Computed values

Task: estimate the DFT-r2SCAN result for an added Pd atom in CoSi$_{2}$ (space group Fm-3m) (Co-site kick-out, with the displaced Co kept in the cell).
Answer: q$_{Bader}$(Pd) -1.48 e, atomic magnetic moment of palladium 0 μ_B, relaxation volume 11.0 Å3 and d$_{min}$(Pd-Si) 2.44 angstrom

Task: estimate the DFT-HSE06 result for the Nb$_\text{Hf}$-H$_\text{i}$ associate in monoclinic HfO$_{2}$ (M$_{tot}$ = 0 μ_B at q = 0, M$_{tot}$ = 1 μ_B at q = -1) (remark: the host also self-traps holes; such energies were too low in their lab check).
Answer: vertical emission energy for recombination of a valence band hole with the defect in charge state -1 3.35 eV and vertical absorption energy for exciting a valence band electron to the defect at charge 0 5.19 eV

Task: estimate the HSE06 on r²SCAN geometries result for an O atom (bonded to 1 In and 2 Ga; 2.15 Å from the defect) at an O vacancy (charge 0; the missing O was bonded to 1 In and 2 Ga; nearest metals Ga at 1.3 Å, Ga at 1.4 Å, In at 2.6 Å, Ga at 3.3 Å and In at 3.7 Å) in amorphous In-Ga-O with In:Ga = 1:5 (remark: such values missed their lab check; a learned potential made the glass).
Answer: ¹⁷O QCC (C_Q) 6.09 MHz

Q: What does DFT (LDA) give for polar Pca2₁ HfO$_{2}$ containing K on 6.25% of cation sites together with compensating O-site vacancies on 4.69% of O sites (stress-free, one Hf$_{30}$K$_{2}$O$_{61}$ SQS, monodomain, 1 = long axis, 3 = polarization direction with fluorite as the nonpolar reference) (remark: not checked against measurements; the polar phase is strongly distorted)?
A: The elastic constant C$_{44}$ is 73 GPa, the elastic constant C$_{55}$ is 80 GPa and the elastic constant C$_{66}$ is 86 GPa.

Q: What does r²SCAN molecular dynamics give for the recoil ejection of Al(NH2) from the surface of AlN(10-10), with one NH2 on each top Al and one H on each top N (kick along the outward normal to the group Al(NH2) as a whole, which has 3 Al-N bonds to the surface and whose Al lies 2.49 Å below the highest atom, 0.93 nm² cell at 0 K) (remark: not checked against measurements)?
A: The est. post-escape outward K.E. of Al(NH$_{2}$) (recoil energy 17.25 eV) is 1.97 eV.

Task: estimate the DFT-r2SCAN result for an O atom (bonded to 3 In and 1 Zn at 1.96 to 2.63 Å) in a-In–Ga–Zn–O with cation ratio In:Ga:Zn = 2:1:2 (pristine, quenched model 6) (remark: such values missed their lab check; a learned potential made the glass).
Answer: ¹⁷O QCC (C_Q) 5.02 MHz and η$_{Q}$ 0.40

Q: What does r²SCAN+rVV10 give for the etch step (*O)3Si(OH) + HF(g) + NH3(g) → (*O)3SiF + H2O(g) + NH3(g) (HF replacing OH, with NH3 as the proton's relay) on a-SiO$_{2}$ slab with a trimethylsilyloxy surface density of 2.1/nm² and a surface OH density of 2.1/nm² (initial coordination shell of the reacting Si: 4 O at 1.60, 1.61, 1.62 and 1.65 Å, scissile bond 1.62 Å, supercell area 1.45 nm²) (remark: one patch of a glass that a learned potential made; one site of one small amorphous model)?
A: The zero-point energy difference, transition state minus isolated reactants is 0.23 eV and the vibrational zero-point energy of the separated products relative to that of the separated reactants is 0.01 eV.

Q: What does PBEsol on r²SCAN geometries give for Zn$_\text{Zr}$ in ZrB$_{2}$ (space group P6/mmm) (remark: not checked against measurements; may not be converged with the cell's size)?
A: The dissolution energy of Zn with elemental bulk Zn and Zr as reference states is 4.76 eV.

Task: estimate the PBEsol ΔSCF on r²SCAN+rVV10 geometries result for a C atom (bonded to H and 2 C; one of 3 alike) of intact adsorbed pyridine on clean α-Al$_{2}$O$_{3}$(1-102) slab (adsorbate coverage of 0.82 per nm²).
Answer: C 1s BE (vs. E$_{vac}$ of the adsorbate-free surface, one-point calibration to experiment) 291.18 eV

Q: What does LAK on r²SCAN geometries give for a Zn atom (bonded to 4 O; 3.74 Å from the defect) at an O vacancy (charge 0; the missing O was bonded to 4 Zn; nearest metals Zn at 1.5 Å, Zn at 1.6 Å, Zn at 1.7 Å, Zn at 2.9 Å and Zn at 3.2 Å) in a-In–Ga–Zn–O with cation ratio In:Ga:Zn = 5:1:6 (remark: such values missed their lab check; a learned potential made the glass)?
A: The ⁶⁷Zn quadrupole coupling constant (C_Q) is 23.8 MHz.

Q: What does DD-r²SCAN + one-dimensional multiphonon theory with HSE06 coupling give for N$_\text{i}$ in monoclinic ZrO$_{2}$ (space group P2$_{1}$/c) (M$_{tot}$ = 0 μ_B at q = +3, M$_{tot}$ = 1 μ_B at q = +2) (remark: the host also self-traps holes; the repulsion is overstated; such values missed their lab check badly, and real capture can be far faster)?
A: The direct multiphonon-emission cross section for valence-band hole capture at 300 K, q = +2 is 9.5e-20 cm².

Q: What does BEEF-vdW on rev-vdW-DF2 geometries give for an ordered monolayer of the thiol C11H24OS (R-SH → RS* + ½ H2, R = 11-hydroxyundecyl) on pristine Rh(111) (molecular coverage 4.6 nm⁻², 2 per periodic cell) (remark: this kind of calculation missed its lab check; such changes were mostly too negative)?
A: The Φ$_{coated}$ − Φ$_{uncoated}$ is -2.12 eV.